Simulation summary

With DFT-r2SCAN, we obtain for aluminum–gallium co-doped tetragonal Hf0.5Zr0.5O2 (P42/nmc), on 3.12% and 3.12% of cation sites respectively, with 1.56% of O sites vacant as compensation (unstressed, disorder represented by a single Hf15Zr15AlGaO63 quasirandom cell) (remark: not checked against measurements) a minimum pseudocubic lattice parameter of 5.065 Å, a second-longest pseudocubic lattice parameter of 5.074 Å and a longest pseudocubic lattice constant of 5.206 Å.
With r2SCAN+rVV10, we obtain for monoclinic (P21/c) Hf0.5Zr0.5O2 with Yb on 12.5% of the cation sites and compensating vacancies on 3.12% of the O sites (stress-free, one quasi-random Hf14Zr14Yb4O62 cell) (remark: not checked against measurements) a minimum pseudocubic lattice parameter of 5.166 Å, a second-longest pseudocubic lattice parameter of 5.203 Å and a longest pseudocubic lattice constant of 5.321 Å.
Calculations on monoclinic (P21/c) ZrO2 with La on 6.25% of the cation sites and Mo on 3.12% of the cation sites (stress-free, one quasi-random Zr29La2MoO64 cell) with DFT-HSE06 (remark: not checked against measurements) yield a minimum pseudocubic lattice parameter of 5.189 Å, a second-longest pseudocubic lattice parameter of 5.200 Å and a longest pseudocubic lattice constant of 5.397 Å.
Calculations on antipolar orthorhombic (Pbca) ZrO2 with Si on 6.25% of the cation sites (clamped to the polar phase's (001) plane at 0% biaxial strain, in its own lowest orientation, one quasi-random Zr30Si2O64 cell) with DFT-r2SCAN (remark: not checked against measurements) yield a minimum pseudocubic lattice parameter of 5.060 Å, a second-longest pseudocubic lattice parameter of 5.072 Å and a longest pseudocubic lattice constant of 5.328 Å.
Calculations on ZrO2:Co (6.25 cat%) in the monoclinic P21/c phase with compensating V_O on 3.12% of sites (unstressed, disorder represented by a single Zr30Co2O62 quasirandom cell) with DFT-PBEsol (remark: not checked against measurements) yield a minimum pseudocubic lattice parameter of 5.138 Å, a second-longest pseudocubic lattice parameter of 5.185 Å and a longest pseudocubic lattice constant of 5.298 Å.
With DFT (LDA), we obtain for monoclinic (P21/c) HfO2 with Ba on 3.12% of the cation sites and compensating vacancies on 1.56% of the O sites (stress-free, one quasi-random Hf31BaO63 cell) (remark: not checked against measurements) a minimum pseudocubic lattice parameter of 5.049 Å, a second-longest pseudocubic lattice parameter of 5.168 Å and a longest pseudocubic lattice constant of 5.220 Å.
Calculations on Sn:HfO2 in the non-polar Pbcn phase, 25% Sn on cation sites (unstressed, disorder represented by a single Hf24Sn8O64 quasirandom cell) with DFT-r2SCAN (remark: not checked against measurements) yield a minimum pseudocubic lattice parameter of 4.879 Å, a second-longest pseudocubic lattice parameter of 5.218 Å and a longest pseudocubic lattice constant of 5.732 Å.
Calculations on non-polar orthorhombic (Pbcn) HfO2 with In on 3.12% of the cation sites and Ta on 3.12% of the cation sites (stress-free, one quasi-random Hf30InTaO64 cell) with DFT-PBEsol (remark: not checked against measurements) yield a minimum pseudocubic lattice parameter of 4.901 Å, a second-longest pseudocubic lattice parameter of 5.200 Å and a longest pseudocubic lattice constant of 5.720 Å.
With DFT (LDA), we obtain for Ti-doped antipolar orthorhombic Pbca ZrO2 with 6.25% of the cation sites occupied by Ti (epitaxially strained to the (001) plane of the polar phase at +1% biaxial strain, in its own lowest-energy orientation, single Zr30Ti2O64 SQS) (remark: not checked against measurements) a minimum pseudocubic lattice parameter of 4.925 Å, a second-longest pseudocubic lattice parameter of 5.045 Å and a longest pseudocubic lattice constant of 5.253 Å.
With DFT-HSE06, we obtain for tetragonal (P42/nmc) ZrO2 with Er on 18.8% of the cation sites and compensating vacancies on 4.69% of the O sites (stress-free, one quasi-random Zr26Er6O61 cell) (remark: not checked against measurements; the tetragonal cell is distorted, and is tetragonal only on average; nearer to cubic than to tetragonal) a minimum pseudocubic lattice parameter of 5.139 Å, a second-longest pseudocubic lattice parameter of 5.141 Å and a longest pseudocubic lattice constant of 5.145 Å.
Calculations on tetragonal (P42/nmc) HfO2 co-doped with 12.5 at.% La and 12.5 at.% Ta (cation basis) (unstressed, disorder represented by a single Hf24La4Ta4O64 quasirandom cell) with DFT-r2SCAN (remark: not checked against measurements; the tetragonal cell is distorted, and is tetragonal only on average) yield a minimum pseudocubic lattice parameter of 5.132 Å, a second-longest pseudocubic lattice parameter of 5.153 Å and a longest pseudocubic lattice constant of 5.291 Å.
With DFT (LDA), we obtain for monoclinic P21/c ZrO2 with uncompensated V_O on 1.56% of the O sites (Zr32O63 supercell in its lowest-energy orientation, clamped to the 0% biaxially strained (001) plane of the polar phase) (remark: not checked against measurements) a minimum pseudocubic lattice parameter of 5.016 Å, a second-longest pseudocubic lattice parameter of 5.213 Å and a longest pseudocubic lattice constant of 5.223 Å.